Ti3Mn5In (Imm2) by MACE-MPA-0 (machine-learned potential) -> isotropic shear modulus μ (Hill approximation) 51.34 GPa, Young's modulus E in the Hill approximation 131.1 GPa, maximum zone-centre phonon frequency ω_max of the modelled cell 197.2 cm⁻¹, Poisson's ratio (Hill) 0.277, longitudinal wave velocity of the polycrystalline aggregate 4.814 km s⁻¹, isotropic aggregate VS 2.674 km s⁻¹
MgCd4HgS6 (Cm), neutral Hg-on-Cd antisite (site 1 of 4), 36-atom cell by HSE06 -> computed widest gap in the density of states around EF 2.007 eV, computed HOMO-LUMO gap 2.007 eV